Simulation summary

- MgO (space group Fm-3m), Sc on Mg's site, charge 0, spin 1/2, about D4h symmetry, nucleus: Mg with 6 O at 2.10 to 2.11 Å, 2.98 Å from the atom with the most spin, mean of 4 alike: HSE06 (remark: the isotropic part lacks core polarization) smallest-magnitude principal value of the ²⁵Mg hyperfine tensor 0.22 MHz, ²⁵Mg principal hyperfine coupling constant of intermediate magnitude 0.94 MHz, largest-magnitude principal value of the ²⁵Mg hyperfine tensor 0.94 MHz